Crystal	Symmetry	System	Theory	Remark	Isotropic ⁶⁹Ga hyperfine coupling a [MHz]	Axial ⁶⁹Ga hyperfine coupling b (A∥ = a + 2b) [MHz]
hexagonal gallium(III) nitride	-	lithium substitutional on gallium, charge 0, spin 1, about Cs symmetry, nucleus: Ga with 4 N at 1.92 to 1.94 Å, 1.94 Å from the atom with the most spin, mean of 3 alike	DD-PBE0 on HSE06 geometries	the isotropic part lacks core polarization	-49.3	0.84
β-gallia	No. 12	gallium interstitial, charge +2, spin 1/2, about Cs symmetry, nucleus: Ga with 4 O at 1.82 to 2.13 Å and 1 Ga at 2.49 Å, part of the defect and with the most spin	DD-PBE0 on HSE06 geometries	this charge is never the stable one; the isotropic part lacks core polarization	2233	74.0